{"compound": "LaMn2As2", "space_group": "I4/mmm", "method": "DFT-r2SCAN", "ρ [g/cm3]": 6.46, "cohesive energy (E_coh) [eV/atom]": 4.17, "total DOS at the Fermi energy [per eV per atom]": 0.408}